Zr4Al3 (space group P6/mmm), Al on Zr's site, site of multiplicity 2 and symmetry -6m2
functional: RPBE + dilute-defect thermodynamics with r2SCAN vibrations
remark: not checked against measurements
log10 of the equilibrium defect site fraction (per lattice site) at 400 °C, on-stoichiometry: -9.7
log10 of the equilibrium defect concentration per lattice site at 400 °C with 0.2 at.% excess Al: -2.8
log10 of the equilibrium defect concentration per lattice site at 400 °C with 0.2 at.% excess Zr: -16.7

HfSi2 (space group Cmcm), Hf on Si's site, site of multiplicity 4 and symmetry m2m, lowest such form found
functional: RPBE + dilute-defect thermodynamics with r2SCAN vibrations
remark: not checked against measurements
log10 of the equilibrium defect site fraction (per lattice site) at 400 °C, on-stoichiometry: -21.3
log10 of the equilibrium defect concentration per lattice site at 400 °C with 0.2 at.% excess Hf: -13.7
log10 of the equilibrium defect concentration per lattice site at 400 °C with 0.2 at.% excess Si: -25.0

Zr2Si (space group I4/mcm, No. 140), Si-site vacancy (VSi)
functional: RPBE + dilute-defect thermodynamics with r2SCAN vibrations
remark: the same calculation in r2SCAN missed its lab check on diffusion in compounds
log10 of the equilibrium defect site fraction (per lattice site) at 400 °C, on-stoichiometry: -16.4
log10 of the equilibrium defect concentration per lattice site at 400 °C with 0.2 at.% excess Si: -25.7
log10 of the equilibrium defect concentration per lattice site at 400 °C with 0.2 at.% excess Zr: -4.0

RuSi (space group Pm-3m, No. 221), interstitial Si (Si_i), lowest-energy non-dumbbell interstitial found, in an open site
functional: RPBE + dilute-defect thermodynamics with r2SCAN vibrations
remark: not checked against measurements
log10 of the equilibrium defect site fraction (per lattice site) at 400 °C, on-stoichiometry: -38.1
log10 of the equilibrium defect concentration per lattice site at 400 °C with 0.2 at.% excess Ru: -40.0
log10 of the equilibrium defect concentration per lattice site at 400 °C with 0.2 at.% excess Si: -36.2

CuAl (space group C2/m), Al vacancy, site of multiplicity 2 and symmetry 2/m, cell with β = 125°
functional: PBEsol + dilute-defect thermodynamics with r2SCAN vibrations
remark: the same calculation in r2SCAN missed its lab check on diffusion in compounds
log10 of the equilibrium defect site fraction (per lattice site) at 400 °C, on-stoichiometry: -8.3
log10 of the equilibrium defect concentration per lattice site at 400 °C with 0.2 at.% excess Al: -8.9
log10 of the equilibrium defect concentration per lattice site at 400 °C with 0.2 at.% excess Cu: -7.8

Al4Ca (space group I4/mmm), Ca on Al's site, site of multiplicity 4 and symmetry -4m2
functional: PBEsol + dilute-defect thermodynamics with r2SCAN vibrations
remark: not checked against measurements
log10 of the equilibrium defect site fraction (per lattice site) at 400 °C, on-stoichiometry: -17.8
log10 of the equilibrium defect concentration per lattice site at 400 °C with 0.2 at.% excess Al: -20.0
log10 of the equilibrium defect concentration per lattice site at 400 °C with 0.2 at.% excess Ca: -7.0

CoSi2 (space group Fm-3m, No. 225), interstitial Si (Si_i), lowest-energy non-dumbbell interstitial found, in an open site
functional: r2SCAN + dilute-defect thermodynamics with r2SCAN vibrations
remark: not checked against measurements; the vibrations may not be converged with the k-points
log10 of the equilibrium defect site fraction (per lattice site) at 400 °C, on-stoichiometry: -20.1
log10 of the equilibrium defect concentration per lattice site at 400 °C with 0.2 at.% excess Co: -22.1
log10 of the equilibrium defect concentration per lattice site at 400 °C with 0.2 at.% excess Si: -18.8

RhSi (space group P213), interstitial Rh, in an open site, not as a dumbbell, lowest such form found
functional: RPBE + dilute-defect thermodynamics with r2SCAN vibrations
remark: not checked against measurements
log10 of the equilibrium defect site fraction (per lattice site) at 400 °C, on-stoichiometry: -24.4
log10 of the equilibrium defect concentration per lattice site at 400 °C with 0.2 at.% excess Rh: -19.8
log10 of the equilibrium defect concentration per lattice site at 400 °C with 0.2 at.% excess Si: -29.0